DFT results

Task: estimate the HISS result for a Si dangling bond (backed by three O) with added SH near the interface of SiO2 on Si0.75Ge0.25(110) strained to Si (d<sub>int</sub> = 4.3 Å (in a-SiO<sub>2</sub>, from interface #2)) (remark: one site in one model; shallow levels aren't counted; a lower structure may be missing).
Answer: equilibrium defect charge state across the full band gap of Si<sub>0.75</sub>Ge<sub>0.25</sub> 0.00 e